Computed values

Ga3Al2PSb4 (R3m) | SevenNet-l3i5 (machine-learned potential) | ΔEf -0.2 eV/atom
intermetallic La₂ScAg (P4mm) | WC (remark: doubtful: it includes the strain energy of another functional's geometry) | ΔEf -0.1 eV/atom
1T-Ta₂CS₂, freestanding sheet, 1-layer | PET-OMAD-S (machine-learned potential) (remark: doubtful: it includes the strain energy of another functional's geometry) | ΔEf -1.0 eV/atom
Rb₄ZnCdPbSn (Cm) | MACE-MPA-0 (machine-learned potential) | ΔEf -0.1 eV/atom
Hf8Ru2CoRh (I4/mmm) | MACE-MPA-0 (machine-learned potential) | ΔEf -0.5 eV/atom
NbWSnS₆ (niobium tungsten tin sulfide) (Cm) | HSE06+D3(BJ) (remark: doubtful: it includes the strain energy of another functional's geometry) | ΔEf -0.7 eV/atom
SnPtS₂Te₂ (Pm) | rVV10 (remark: doubtful: it relaxed to a cell whose proportions differ from the given one's by over 8%) | ΔEf -0.3 eV/atom
Ca2Pd3RhGe2P2 (C2) | BEEF-vdW | ΔEf -0.7 eV/atom
NbRu5Al4 (P4/mmm) | rev-vdW-DF2 (remark: doubtful: it includes the strain energy of another functional's geometry) | ΔEf -0.6 eV/atom
Cu4SiGe (Imma) | PBEsol | ΔEf 0.0 eV/atom
CdZn2S3 (Cc) | PBEsol | ΔEf -0.8 eV/atom
Ti6IrCo (I4/mmm) | PBEsol | ΔEf -0.4 eV/atom
CsRb₃Ca₂H₈ (cesium rubidium calcium hydride) (Amm2) | WC (remark: doubtful: it includes the strain energy of another functional's geometry) | ΔEf -0.4 eV/atom
intermetallic LaPdIn₄ (Cmcm) | PBEsol | ΔEf -0.6 eV/atom
Hf2ZnIn (P4/mmm) | r2SCAN+SOC (remark: doubtful: it includes the strain energy of another functional's geometry) | ΔEf -0.2 eV/atom
BaSI (C2/m) | PET-OMat-S (machine-learned potential) | ΔEf -1.7 eV/atom
intermetallic Zr₃ZnIn₂ (P4/mmm) | HSE06 (remark: doubtful: it includes the strain energy of another functional's geometry) | ΔEf -0.4 eV/atom
La₄As₂TeS (Imma) | r²SCAN | ΔEf -2.0 eV/atom
CdMg₂Zn₂O₅ (cadmium magnesium zinc oxide) (C2) | MACE-MPA-0 (machine-learned potential) | ΔEf -2.0 eV/atom
intermetallic CaYIr₂Ga (Imm2) | HSE06 (remark: doubtful: it includes the strain energy of another functional's geometry) | ΔEf -0.8 eV/atom
Mg₂Zn₂SSeTe₂ (P-4) | r²SCAN | ΔEf -1.0 eV/atom
intermetallic Ta₃Nb₈ (C2/m) | rev-vdW-DF2 (remark: doubtful: it includes the strain energy of another functional's geometry) | ΔEf 0.0 eV/atom
intermetallic Y₃Ag₂Al₇ (R-3m) | LDA (remark: doubtful: it includes the strain energy of another functional's geometry) | ΔEf -0.5 eV/atom
Rb₄Mg₄BiAs₃ (rubidium magnesium bismuth arsenide) (I4mm) | HSE06 | ΔEf -0.7 eV/atom